First-principles data

TaWS2Te2 [Cm, no. 8], freestanding sheet, 1 layer by vdW-DF-cx → density of states within about 0.2 eV of the Fermi level 0.713 states/eV per atom
PdInSn(11-20) slab [P3m1, no. 156], 8.6 Å film by DFT-PBE (remark: doubtful) → density of states within about 0.2 eV of the Fermi level 0.479 states/eV per atom
LiZn3 [P63/mmc] by PBEsol+D3(BJ) → density of states within about 0.2 eV of the Fermi level 0.246 states/eV per atom
MoPt2-type VNi2(110) slab, 6.1 Å film by DFT-PBEsol → density of states within about 0.2 eV of the Fermi level 0.970 states/eV per atom
ZrTaCN(11-20) slab [R3m, no. 160], 8.0 Å film by MS2 → density of states within about 0.2 eV of the Fermi level 0.370 states/eV per atom
WGe2(100) slab [I4/mmm, no. 139], 5.0 Å film by DFT (r2SCAN) → density of states within about 0.2 eV of the Fermi level 0.472 states/eV per atom
1T-NiTe2 [P-3m1], (10-10) surface, 16.6 Å film by r2SCAN+rVV10 → density of states within about 0.2 eV of the Fermi level 0.506 states/eV per atom
ordered NbAs0.5P0.5 [Imm2, no. 44] by DFT-PBE (remark: doubtful) → density of states within about 0.2 eV of the Fermi level 0.171 states/eV per atom, mean Fermi velocity 3.119 10⁵ m/s
fluorite-type NiSi2 by DFT (LDA) → density of states within about 0.2 eV of the Fermi level 0.295 states/eV per atom, mean Fermi velocity 6.769 10⁵ m/s
TaVH [Cm] by DFT-PBE → density of states within about 0.2 eV of the Fermi level 0.622 states/eV per atom, mean Fermi velocity 4.457 10⁵ m/s
ScRu, (110) surface slab, about 9 Å thick by LDA+SOC → density of states within about 0.2 eV of the Fermi level 0.963 states/eV per atom
PdNiSi2(001) slab [P21/m, no. 11], 11.8 Å film by DFT-PBEsol → density of states within about 0.2 eV of the Fermi level 0.431 states/eV per atom